monoclinic Cs<sub>2</sub>MgV<sub>3</sub>F<sub>12</sub> [C2/m, No. 12] was studied in r2SCAN+U, where its heat of formation equals -3.32 eV atom⁻¹.
Within r2SCAN meta-GGA, tetragonal DyFe4Ge2 [P42/mnm] is found to have a M<sub>tot</sub> (excl. 4f) of 9.86 μB per formula unit, a magnetisation excluding the 4f contribution of 1.09 T and a percent spin polarization at the Fermi level excluding 4f moments of -32.